r2SCAN run on KAlO(TeO3) (space group Cmc21) finished: formation energy from the elements = -2.1 eV per atom
r2SCAN+rVV10 run on CsRb₂As₂Cl₉ (space group #164) finished: net magnetization = 0.0 μ_B/atom
r2SCAN run on Sr₂La₄Al₆O₁₆(O₂) (space group #6) finished: V/N = 11 Å^3/atom
r2SCAN run on Ga2Zr7N7 (space group P4/nmm) finished: shear modulus = 114 GPa, tensile modulus = 284 GPa
r2SCANh run on AgMg₂₃W₇TcO₄₈ (space group #1) finished: calculated bandgap energy = 1.7 eV
rev-vdW-DF2 run on LuTe₂ (space group #164) finished: net magnetization = 0.0 μ_B/atom
a thermal average over PBEsol's bands (fitted to HSE06's) run on Si₃P₄ (space group #121), carriers: electrons finished: electron conductivity effective mass (HSE06) = 0.593 m_0
r2SCAN run on W5TcAs12 (space group P-1) finished: energy above the lowest-energy combination of other phases = 41 meV atom⁻¹, atomization energy per atom = 4.55 eV per atom, density of states at the Fermi energy = 0.37 per eV per atom
a calculation of Ce³⁺'s light (r2SCAN+U ΔSCF and a learned potential's force constants) run on CaAl₂O₄ (calcium monoaluminate) (space group #11) finished: bandwidth of each component of the Ce³⁺ emission doublet at 300 K = 270 meV
r2SCAN run on LiLa4Au2As8 (space group P1) finished: net magnetization = 0.0 μ_B/atom
r2SCAN with spin-orbit coupling run on NaNbTe2 (space group P63/mmc), temperature: 300, doping: 20 finished: inertial (conductivity) effective mass at 300 K with 10²⁰ electrons/cm³ = 0.59 m_0, peak thermoelectric power factor (PF) for electrons at 300 K with a constant relaxation time of 10 fs = 19.4 μW/(cm K²), doping-optimised n-type power factor along the most favourable axis at 300 K for a 10 fs scattering time = 27.4 μW/(cm K²), p-type conductivity mass at 300 K and a doping level of 10²⁰ cm⁻³ = 0.73 m_0, maximum p-type power factor at 300 K (τ = 10 fs) = 10.3 μW/(cm K²), p-type PF_max (best axis, 300 K, τ = 10 fs) = 13.1 μW/(cm K²)
r2SCAN+rVV10 run on Ga₃AlN₄ (space group #36), (100) facet finished: E_surf = 2.3 J/m²
PBEsol run on Cu3VO4 (space group I-42m) finished: net magnetization = 0.0 μ_B/atom
r2SCAN run on Na₈Bi₃Nb₅O₂₄ (space group #146) finished: net magnetization = 0.0 μ_B/atom
r2SCAN run on Lu₆Os₆Ga₁₆Si (space group #160) finished: shear modulus = 71 GPa, tensile modulus = 176 GPa
HSE06+D3 run on MgCdGe2N4 (space group P21) finished: calculated bandgap energy = 3.2 eV
HSE06 run on RaNiC₂ (space group #91) finished: calculated lowest direct bandgap = 0.60 eV
HSE06+D3 run on TlIn₂(OH)F₈·H₂O (space group #11) finished: calculated bandgap energy = 4.2 eV
r2SCAN run on Ga₂Al₇ (space group #166), (0001) facet finished: E_surf = 0.6 J/m²
r2SCAN run on BaSrTiGeO6 (space group F-43m) finished: incompressibility = 187 GPa
r2SCAN+rVV10 run on Mg₃Se₂S (space group #119), (116) facet finished: ionisation energy = 6.4 eV
r2SCAN run on NdOsSi₃ (space group #107) finished: E_surf for the lowest-energy termination of the most easily formed face = 1.19 J/m²
r2SCAN run on Sc₄InGa (space group #187), (112̄4) facet finished: E_surf = 1.3 J/m²
the study of a defect (r2SCAN+rVV10, against HSE06's band edges) run on Cs4PdTe2Cl2 (space group Cmmm), interstitial H finished: ΔE_f of the defect at midgap under optimal growth conditions for its formation = 1.71 eV
r2SCAN run on TiNi3-type ThPd3 (space group P63/mmc), interstitial C finished: binding energy of a single interstitial C atom = -2.69 eV, relaxation volume Ω_rel of an interstitial carbon atom = 12.0 Å³, M_tot(host cell + one C atom) − M_tot(host cell) = 0.83 Bohr magnetons
r2SCAN run on Sr3Zr2O6 (space group Cmc21), (011) surface (remark: may be polar) finished: E_surf = 1.0 J/m²
r2SCAN+rVV10 run on Al₁₃O₉ (space group #26) finished: formation energy from the elements = -2.2 eV per atom
r2SCAN run on Pd₁₇Se₁₅ (space group #221), (100) facet finished: non-dissociative CH₄ adsorption energy with the r2SCAN functional = -0.24 eV
r2SCAN run on MgAl2SiN4 (space group Pmn21), (110) surface finished: E_surf = 2.1 J/m²
r2SCAN run on Sr₁₀O₄(AsO₃)₃(AsO₄) (space group #1), (110) facet (remark: may be polar) finished: E_surf = 0.8 J/m²
r2SCAN+rVV10 run on Ni₅Zn₃GaAs (space group #160) finished: density ρ = 8.99 g cm⁻³, energy above the lowest-energy combination of other phases = 65 meV atom⁻¹, atomization energy per atom = 3.80 eV per atom, density of states at the Fermi energy = 0.52 per eV per atom
r2SCAN (on a learned potential's structures, which DFT didn't relax again where its forces were small, with any size correction from that potential's own relaxations) run on RbLa₂InO₅ (space group #62), ion: O, by: vacancy, directions: 1 finished: migration energy for vacancy-mediated O diffusion along the most favorable pathway = 0.36 eV